First-principles data

formula  symmetry  case  method  remark  result
theta-Al2O3  -  F on the O site, O site with Al coordination number 3 and average bond distance 1.79 Å, supercell moment 0 μB for charge +1, 1 μB for charge 0, metastable atomic arrangement for charge +1  DD-r2SCAN + one-dimensional multiphonon theory with HSE06 coupling  one charge is never the lowest (negative U); from an extrapolated curve; other routes probably dominate; such values missed their lab check badly, and real capture can be far faster  direct multiphonon capture cross-section at 300 K (electron capture at charge +1) 1.6e-14 cm²
HfZrO4  Pc  interstitial O, net spin 0 μB at charge 0 and 1 μB at charge -1  HSE06 + one-dimensional multiphonon theory  a lower electronic state was found; one charge is never the lowest (negative U); from an extrapolated curve; such values missed their lab check badly, and real capture can be far faster  direct multiphonon capture cross-section at 300 K (electron capture at charge 0) 1.1e-17 cm²; direct multiphonon capture cross-section at 150 K (electron capture at charge 0) 7.3e-18 cm²; direct multiphonon capture cross-section at 450 K (electron capture at charge 0) 1.8e-17 cm²; direct multiphonon capture coefficient at 300 K (electron capture at charge 0) 9.9e-11 cm³/s; activation energy of the capture cross-section near 300 K (electron capture at charge 0) 0.03 eV
alpha-quartz SiO2  -  Zr–As defect pair (Zr(Si)–As(Si)), spin state with total moment 1 μB for defect charge 0 and 0 μB for defect charge -1  HSE06 + one-dimensional multiphonon theory  one charge is never the lowest (negative U); from an extrapolated curve; other routes probably dominate; such values missed their lab check badly, and real capture can be far faster  direct multiphonon capture cross-section at 300 K (hole capture at charge -1) 7.8e-20 cm²; direct multiphonon capture cross-section at 150 K (hole capture at charge -1) 3.1e-20 cm²; direct multiphonon capture cross-section at 450 K (hole capture at charge -1) 2.6e-19 cm²; direct multiphonon capture coefficient at 300 K (hole capture at charge -1) 4.5e-13 cm³/s; activation energy of the capture cross-section near 300 K (hole capture at charge -1) 0.06 eV
4H-SiC  P6_3mc, No. 186  Si–Mg defect pair (Si(C)–Mg(Si)), on the quasi-cubic site of C and the quasi-cubic site of Si, net spin 1 μB at charge +3 and 2 μB at charge +2  r2SCAN + one-dimensional multiphonon theory with HSE06 coupling  it has rearranged away from the named sites; one charge is never the lowest (negative U); one vibration describes it poorly; other routes probably dominate; such values missed their lab check badly, and real capture can be far faster  direct multiphonon capture cross-section at 300 K (electron capture at charge +3) 3.3e-21 cm²
wurtzite GaN  P6_3mc, No. 186  Zn–Cd defect pair (Zn(Ga)–Cd(Ga)), spin magnetic moments of 1 and 0 μB in charge states -1 and -2, respectively, metastable in charge state -2  HSE06 + one-dimensional multiphonon theory  the pair isn't bound at some charges; from an extrapolated curve; other routes probably dominate; such values missed their lab check badly, and real capture can be far faster  direct multiphonon capture cross-section at 300 K (hole capture at charge -2) 5e-17 cm²; direct multiphonon capture cross-section at 150 K (hole capture at charge -2) 5e-17 cm²; direct multiphonon capture cross-section at 450 K (hole capture at charge -2) 8.5e-17 cm²; direct multiphonon capture coefficient at 300 K (hole capture at charge -2) 5e-10 cm³/s; activation energy of the capture cross-section near 300 K (hole capture at charge -2) 0.02 eV
diamond cubic Si  Fd-3m  Al on Si's site next to interstitial C, net spin 1 μB at charge 0 and 0 μB at charge -1, in a metastable form at charge -1  r2SCAN + one-dimensional multiphonon theory with HSE06 coupling  such values missed their lab check badly, and real capture can be far faster  direct multiphonon capture cross-section at 300 K (electron capture at charge 0) 7.6e-15 cm²
InGaZnO4  P2/m, No. 10  Sn–N defect pair (Sn(In)–N(O)), cation-ordered, In site with 6 O neighbours (mean 2.19 Å) and O site with 3 In + 1 Zn neighbours (mean 2.12 Å), moment 2 μB in charge state +2 and 1 μB in charge state +1, metastable configuration at charge +1  HISS + one-dimensional multiphonon theory with HSE06 coupling  one charge is never the lowest (negative U); the pair isn't bound at some charges; from an extrapolated curve; other routes probably dominate; depends on where the coupling is taken; such values missed their lab check badly, and real capture can be far faster  direct multiphonon capture cross-section at 300 K (electron capture at charge +2) 2.9e-21 cm²
monoclinic HfO2  P2_1/c, No. 14  H–vacancy defect pair (H(i)–V(O)), O site with Hf coordination number 3 and average bond distance 2.08 Å, supercell moment 1 μB for charge +2, 0 μB for charge +1, metastable atomic arrangement for charge +1  HSE06 + one-dimensional multiphonon theory  one charge is never the lowest (negative U); the pair isn't bound at some charges; other routes probably dominate; such values missed their lab check badly, and real capture can be far faster  direct multiphonon capture cross-section at 300 K (electron capture at charge +2) 2.3e-16 cm²; direct multiphonon capture cross-section at 150 K (electron capture at charge +2) 1.8e-16 cm²; direct multiphonon capture cross-section at 450 K (electron capture at charge +2) 3.2e-16 cm²; direct multiphonon capture coefficient at 300 K (electron capture at charge +2) 2.1e-09 cm³/s; activation energy of the capture cross-section near 300 K (electron capture at charge +2) 0.02 eV
monoclinic ZrO2  P21/c  Pt on Zr's site, net spin 0 μB at charge 0 and 1 μB at charge -1  DD-r2SCAN + one-dimensional multiphonon theory with HSE06 coupling  one charge is never the lowest (negative U); from an extrapolated curve; depends on where the coupling is taken; such values missed their lab check badly, and real capture can be far faster  direct multiphonon capture cross-section at 300 K (electron capture at charge 0) 1.6e-16 cm²
MgO  Fm-3m  Pd on Mg's site, net spin 2 μB at charge 0 and 1 μB at charge -1  DD-r2SCAN + one-dimensional multiphonon theory with HSE06 coupling  from an extrapolated curve; depends on where the coupling is taken; such values missed their lab check badly, and real capture can be far faster  direct multiphonon capture cross-section at 300 K (electron capture at charge 0) 4.2e-19 cm²
c-In2O3  -  As on the O site, spin magnetic moments of 0 and 1 μB in charge states +5 and +4, respectively, metastable in charge state +5  r2SCAN + one-dimensional multiphonon theory with HSE06 coupling  it has rearranged away from the named sites; one charge is never the lowest (negative U); an unsure charge correction; one vibration describes it poorly; from an extrapolated curve; other routes probably dominate; such values missed their lab check badly, and real capture can be far faster  direct multiphonon capture cross-section at 300 K (electron capture at charge +5) 7.2e-18 cm²
wurtzite ZnO  P6_3mc, No. 186  H–F defect pair (H(i)–F(O)), spin state with total moment 1 μB for defect charge +1 and 0 μB for defect charge 0  r2SCAN + one-dimensional multiphonon theory with HSE06 coupling  one charge is never the lowest (negative U); the pair isn't bound at some charges; one vibration describes it poorly; near or past the s-wave limit, so it only shows fast capture; such values missed their lab check badly, and real capture can be far faster  direct multiphonon capture cross-section at 300 K (electron capture at charge +1) 1.4e-12 cm²
β-Si3N4  -  Ge–C defect pair (Ge(Si)–C(Si)), spin magnetic moments of 1 and 0 μB in charge states +1 and 0, respectively, metastable in charge state 0  HSE06 + one-dimensional multiphonon theory  one vibration describes it poorly; from an extrapolated curve; such values missed their lab check badly, and real capture can be far faster  direct multiphonon capture cross-section at 300 K (hole capture at charge 0) 3.7e-19 cm²; direct multiphonon capture cross-section at 150 K (hole capture at charge 0) 3.1e-22 cm²; direct multiphonon capture cross-section at 450 K (hole capture at charge 0) 6.3e-18 cm²; direct multiphonon capture coefficient at 300 K (hole capture at charge 0) 4.3e-12 cm³/s; activation energy of the capture cross-section near 300 K (hole capture at charge 0) 0.21 eV
β-Ga2O3  -  Na on the Ga site, Ga site type: 6 × O at mean 2.00 Å, spin polarization 1 μB at q = -1 and 0 μB at q = -2  DD-r2SCAN + one-dimensional multiphonon theory with HSE06 coupling  the host also self-traps holes; from an extrapolated curve; such values missed their lab check badly, and real capture can be far faster  direct multiphonon capture cross-section at 300 K (hole capture at charge -2) 2.3e-15 cm²